{"formula": "InOCl (indium oxychloride)", "sg": "Pmmn, no. 59", "xc": "r2SCAN+rVV10", "volume [Å³/atom]": 19.4}
{"formula": "LiHf2Te3(0001) slab", "sg": "P6_3/mmc, no. 194", "xc": "r2SCAN+rVV10", "surface energy [J/m2]": 0.56}
{"formula": "GdRuSi", "sg": "P4/nmm, no. 129", "xc": "DFT (r2SCAN)", "density [g/cm³]": 8.08, "energy above competing phases [meV/atom]": -43, "cohesive energy [eV/atom]": 5.85, "states at Fermi level [per eV per atom]": 0.50}
{"formula": "system with formula GaInSb2", "xc": "DFT (PBEsol)", "energy above the binaries [meV per atom]": 15.6}